Computed values

| crystal | symmetry | case | theory | remark | result |
|---|---|---|---|---|---|
| Cd5S3SeTe | Imm2 | at 6 GPa | HSE06+D3(BJ) | - | theoretical energy gap 1.60 eV |
| Nb5MoC3B3 | P3m1 | at 5 GPa | r2SCAN | - | cell volume per atom 11.4 Å^3/atom |
| NaCuLu2O4 | I-4m2 | - | AM05 | - | cell volume per atom 12.6 Å^3/atom |
| Li2ScTa | Pmm2 | +1.5% uniaxial strain along [100], other dimensions held | PET-MAD-S 1.6 (machine-learned potential) | - | strain energy per atom 1.791 meV per atom; uniaxial stress σ (positive in tension) 1.935 GPa |
| Th2Al | I4/mcm | - | SevenNet-l3i5 (machine-learned potential) | - | bulk elastic modulus 72 GPa |
| Mn5CdSe | P4/mmm | -0.8% biaxial strain in the (001) plane | PET-OMat-S (machine-learned potential) | - | strain energy per atom 0.491 meV per atom; avg. in-plane stress (+ = tension) -0.559 GPa |
| AgCd | Pm-3m | - | MACE-MPA-0 (machine-learned potential) | - | C11 63.72 GPa; C12 67.85 GPa; C44 39.03 GPa |
| S | Pm-3m | - | r2SCAN+rVV10 | doubtful | average Fermi velocity 15.60 10⁵ m/s |
| GaAl2PAs2 | P3m1 | at 0.5 GPa | PBEsol | - | minimum optical phonon frequency ω_min at the Γ point (imaginary modes negative) 59.64 1/cm; average electronic part of the relative permittivity 10.23 |
| TiVGe2 | Pmmm | - | r2SCAN | - | cell volume per atom 15.1 Å^3/atom |
| NiW2 | Fm-3m | - | AM05 | - | cell volume per atom 15.4 Å^3/atom |
| ordered W0.25Mo0.75O3 | Pm | +1.5% shear strain between [100] and [001] | rev-vdW-DF2 | - | mean nearest-neighbor separation 1.778 Å; minimum first-shell distance around Mo 1.680 Å; first-shell Mo bond distance (max.) 2.132 Å |
| B2 CuZr | - | - | WC | - | D(E) averaged from about 0.2 eV below to about 0.2 eV above E_F 1.363 states/eV per atom; average Fermi velocity 2.986 10⁵ m/s |
| Li3AuH4O4 | Cm | - | PBE | - | theoretical minimum direct band gap 2.918 eV |
| Fe3Ni2 | Fmmm | - | PBEsol | - | crystallographic density D_x 8.743 g cm⁻³; mean nearest-neighbor separation 2.401 Å; lattice constant a 3.047 Å; unit-cell parameter b 3.758 Å; c-axis lattice parameter 18.90 Å; mean Ni-site bond distance (CN = 8) 2.408 Å |
| Cd2PCl | - | sheet, +2.4% uniaxial strain in its plane, at right angles to a shortest lattice vector, other dimensions held | PBE | - | mean nearest-neighbor separation 2.572 Å; vertical distance between the top and bottom atoms 3.763 Å; minimum first-shell distance around Cl 2.774 Å; first-shell Cl bond distance (max.) 2.840 Å |
| half-Heusler LuPtBi | - | - | PBEsol | - | D(E) averaged from about 0.2 eV below to about 0.2 eV above E_F 0.062 states/eV per atom |
| InGaNSb | P3m1 | - | SevenNet-0 (machine-learned potential) | doubtful: it relaxed to a cell whose proportions differ from the given one's by over 8% | cell volume per atom 22.4 Å^3/atom |
| Ga6AsSb5 | Cm | - | MACE-MPA-0 (machine-learned potential) | without LO-TO splitting | maximum zone-center phonon frequency (no LO-TO splitting) 221 1/cm |
| vacancy-ordered double perovskite Cs2SnBr6 | - | - | LDA | - | theoretical energy gap 0.94 eV |
| CuTe2Cl | - | two-dimensional crystal | PBE+D3(BJ) | - | theoretical minimum direct band gap 1.138 eV |
| Ni3SiC | Cmcm | - | PBE | - | theoretical gap between occupied and unoccupied bands at the sampled k-points (may overestimate the band gap, reported as 0 below 0.1 eV) 0.00 eV |
| Cu | - | - | LDA | - | D(E) averaged from about 0.2 eV below to about 0.2 eV above E_F 0.308 states/eV per atom; average Fermi velocity 10.80 10⁵ m/s |
| Na2ZnSnO4 | P-1 | - | MACE-MPA-0+D3(BJ) (machine-learned potential) | - | formation energy -1.86 eV/atom |